near-interface Si dangling bond with three Si back-bonds at HfSiO4/Si(001), 0.6 Å into the Si from interface 2, the lower (001) face of Si against HfSiO4 by r2SCAN (remark: one site in one model; one charge is only metastable; the same calculation in HSE06 failed its lab check) => transition level above valence band of Si (+1/0) -0.18 eV
Si-site vacancy near SiO2 on Si(001), model #3, 3.3 Å into the Si from interface 2, at a site bonded to 4 Si by HSE06 (remark: one site in one model; a metastable level; the defect moves or rebonds away from this site; a nearby site is lower; a lower state of another sort isn't counted; includes a wider rearrangement of the stack; this method missed its lab check) => transition level above valence band of Si (+1/0) 0.97 eV, transition level below conduction band of Si (+1/0) 0.16 eV, transition level above valence band of amorphous SiO2 (+1/0) 5.12 eV, transition level below conduction band of amorphous SiO2 (+1/0) 2.35 eV